First-principles data

[r2SCAN] Sr₃AlHO₄ in I4/mcm, (112) surface, top layer half a plane of Sr₄O₂, then 2 O: scalar surface stress ½ Tr f (positive if tensile) = -0.4 N/m
[r2SCAN+rVV10] MgBeTe₂ in I-42d, (102) surface, top layer Te, then Mg₂Be₂Te₂: scalar surface stress ½ Tr f (positive if tensile) = 0.2 N/m
[r2SCAN] Heusler PrAu₂In, (110) surface, top layer PrAu₂In, then PrAu₂In: scalar surface stress ½ Tr f (positive if tensile) = 1.9 N/m
[r2SCAN] PtIn6Ga2O8 in Fm-3m, (111) surface, ending in 3 O over In3Ga: scalar surface stress ½ Tr f (positive if tensile) = 1.6 N/m
[r2SCAN] Pt₃Ge₂ in Pnma, (010) surface, top layer Ge, then 2 Pt: scalar surface stress ½ Tr f (positive if tensile) = 1.3 N/m
[r2SCAN] Mg₂Cu in Fddd, (011) surface, top layer Mg, then Cu: scalar surface stress ½ Tr f (positive if tensile) = 1.0 N/m
[r2SCAN] BeGeN₂ in I-42d, (101) surface, top layer half a plane of N, then Be: scalar surface stress ½ Tr f (positive if tensile) = -0.2 N/m
[r2SCAN+rVV10] hexagonal ZnTe in P6₃mc, (10-10) surface, top layer ZnTe, then ZnTe: scalar surface stress ½ Tr f (positive if tensile) = 0.2 N/m
[r2SCAN] Ta₃P in P4₂/n, (001) surface, top layer half a plane of TaP, then 2 Ta: scalar surface stress ½ Tr f (positive if tensile) = 3.8 N/m
[r2SCAN] CaZn₂N₂ in P-3m1, (10-11) surface, top layer Zn, then N: scalar surface stress ½ Tr f (positive if tensile) = 2.0 N/m
[r2SCAN] MnGaSe₃ in Pnma, (100) surface, top layer Se, then Se and Mn: scalar surface stress ½ Tr f (positive if tensile) = 0.2 N/m
[r2SCAN] alpha-BaZn₂As₂ in Pnma, (100) surface, top layer half a plane of Ba, then As, Zn, Zn, As, As, Zn, Zn, As, 2 Ba and As: scalar surface stress ½ Tr f (positive if tensile) = 0.1 N/m
[r2SCAN] Zn2V2O7 in P-1, (01-1) surface, ending in O over 2 O: scalar surface stress ½ Tr f (positive if tensile) = 2.2 N/m
[r2SCAN] Hf₂CuSb₃ in P-4m2, (100) surface, top layer half a plane of HfSb₂, then HfCuSb: scalar surface stress ½ Tr f (positive if tensile) = -1.5 N/m
[r2SCAN] Ti in Fmmm, (111) surface, top layer Ti, then Ti: scalar surface stress ½ Tr f (positive if tensile) = 0.6 N/m
[r2SCAN] Ba₂Pd₅In₄ in Fmmm, (010) surface, top layer half a plane of Ba₂Pd, then 2 In: scalar surface stress ½ Tr f (positive if tensile) = 1.0 N/m
[r2SCAN] filled skutterudite Co₄SnSb₁₂, (110) surface, top layer half a plane of Co₂Sb₂, then 2 Sb: scalar surface stress ½ Tr f (positive if tensile) = 0.6 N/m
[r2SCAN] β-Ca₃N₂, (0001) surface, top layer N, then 3 Ca: scalar surface stress ½ Tr f (positive if tensile) = -1.0 N/m
[r2SCAN+rVV10] PbYb₂S₄ in Pnma, (001) surface, top layer S, then S and Pb: scalar surface stress ½ Tr f (positive if tensile) = 0.2 N/m
[r2SCAN] DyZn2 in Imma, (101) surface, ending in 2 Zn over Dy: scalar surface stress ½ Tr f (positive if tensile) = 0.8 N/m
[r2SCAN+rVV10] BaCa2Sb2 in P-3m1, (10-10) surface, ending in half a plane of Ba over CaSb: scalar surface stress ½ Tr f (positive if tensile) = -0.2 N/m
[r2SCAN] Mg3MnH7 in P63/mmc, (10-10) surface, ending in Mg2H3 over 4 H: scalar surface stress ½ Tr f (positive if tensile) = 1.0 N/m
[r2SCAN+U] MnAlF₅ in Cmcm, (001) surface, top layer half a plane of Mn, then 2 F: scalar surface stress ½ Tr f (positive if tensile) = 1.0 N/m
[r2SCAN] GdIr2 in Fd-3m, (111) surface, ending in half a plane of Ir over Gd: scalar surface stress ½ Tr f (positive if tensile) = 3.4 N/m